According to HSE06, CI6Cl3 (Cm) has a calculated direct gap E_g^dir of 1.82 eV.
According to r2SCAN fit to orders, Monte Carlo, MnAsO4 (C2/c) (transition: Curie) has a Curie point from a fit to magnetic orderings of 23 K.
At the r2SCAN+U level, Li4Fe3TiO8 (C2/m) shows a cell volume per atom of 9.2 Å3/atom.
At the G0W0@r2SCAN, before the exciton level, CsNa2Pb2Cl7 (P4/mmm) shows a calculated QP gap E_g (G₀W₀, no e–h interaction) of 3.96 eV.
According to r2SCAN, V3ClF5 (Cmmm) has a calculated VBM–CBM gap of 1.99 eV.
According to r2SCAN, HfWRe (Imma) has a magnetization M of 0.00 μB/atom.
According to r2SCAN+U+rVV10, VOI2 (Imm2) has a ΔH_f of -1.16 eV atom⁻¹.
At the HSEsol level, Rb3BiS3 (P2_13) shows a ΔH_f of -1.03 eV atom⁻¹.
At the r2SCAN level, Pd4CuGaAs (P4/mmm) shows a magnetization M of 0.00 μB/atom.
At the r2SCAN+rVV10 level, Sr2GaOsO6 (R-3m) shows a maximum on-site magnetic moment of 1.29 Bohr magnetons and a magnetic polarization J of 0.29 T.
At the r2SCAN+U+rVV10 level, MnGeF7 (P2_1) (remark: the magnetic order is undecided) shows a maximum on-site magnetic moment of 3.27 Bohr magnetons, a magnetic polarization J of 0.47 T and a ferromagnetic stabilization energy relative to the lowest competing magnetic order of 0.0 meV per magnetic atom.
According to PBE, CaEuH4 (P2_1/m) has a D_calc of 4.30 g/cc, an energy relative to competing phases of 4 meV/atom and a cohesive energy per atom of 2.72 eV atom⁻¹.
According to r2SCAN, La2YAl3 (P6_3/mmc) has a magnetization M of 0.00 μB/atom.
According to r2SCAN+U, Rb2KFeF6 (I4/m) (remark: the magnetic order is undecided) has a maximum on-site magnetic moment of 4.09 Bohr magnetons, a magnetic polarization J of 0.34 T and a ferromagnetic stabilization energy relative to the lowest competing magnetic order of 0.0 meV per magnetic atom.
At the a study of an altermagnet's splitting in HSE06 (with r2SCAN's k-mesh correction) level, Na2MnH2O (Cc) (remark: from a coarse k-mesh) shows a HSE06 mean altermagnetic band splitting of 0.113 eV.
At the r2SCAN level, NaPt2Te (R-3m) shows a D_calc of 9.64 g/cc, an energy relative to competing phases of 298 meV/atom and a Fermi-level density of states of 0.49 per eV per atom.